{"formula": "K₃Sr₅Nb₄V₄O₂₄", "sg": "C2", "xc": "DFT-r2SCAN", "ρ [g/cm3]": 5.12, "decomposition energy ΔE_d (compound minus competing phases) [meV/atom]": 24, "cohesive energy per atom [eV atom⁻¹]": 6.05, "total DOS at the Fermi energy [per eV per atom]": 0.08}
{"formula": "NaMgSb", "sg": "F4̄3m", "xc": "DFT-r2SCAN", "ρ [g/cm3]": 3.36, "decomposition energy ΔE_d (compound minus competing phases) [meV/atom]": 68, "cohesive energy per atom [eV atom⁻¹]": 2.37}
{"formula": "TeO₃", "sg": "Im3̄", "xc": "DFT-r2SCAN", "ρ [g/cm3]": 6.02, "decomposition energy ΔE_d (compound minus competing phases) [meV/atom]": 40, "cohesive energy per atom [eV atom⁻¹]": 3.59, "experiment": "TeO3 (amorphous, α): density 5.075 g/cm³ (289 K)"}
{"formula": "anatase TiO₂", "sg": "I4₁/amd", "xc": "DFT-r2SCAN", "ρ [g/cm3]": 3.88, "decomposition energy ΔE_d (compound minus competing phases) [meV/atom]": -151, "cohesive energy per atom [eV atom⁻¹]": 6.78, "experiment": "density 3877 kg/m³, or 3.877 g/cm³ (anatase, calculated from lattice parameters), cohesive energy 6.5625 eV per atom (anatase, 0 K)"}